Calculated properties

| Formula | Symmetry | Case | Method | Remark | Result |
|---|---|---|---|---|---|
| Al | Fm-3m | Ir on Al's site at the intrinsic stacking fault on (111), relative to its site in the bulk | r²SCAN (VASP) | not checked against measurements; a relaxation didn't converge; the reference site may not be converged | site energy at 1.2 Å from the fault center (hexagonal stacking) 0.088 eV; E_seg (cubic stacking, 3.5 Å from the fault midplane) 0.140 eV; E_seg (cubic stacking, 5.8 Å from the fault midplane) -0.075 eV; E_seg (cubic stacking, 10.4 Å from the fault midplane) -0.032 eV |
| the aqueous equilibrium [RuO(H2O)5]²⁺ ⇌ [Ru(OH)3(H2O)3]⁺ + H⁺ | - | - | ωB97M-V/C-PCM//B3LYP-D4 with no outer waters and a literature proton hydration energy | the same calculation in ωB97M-V/SMD missed its lab check | pKa (25 °C) -9.4 |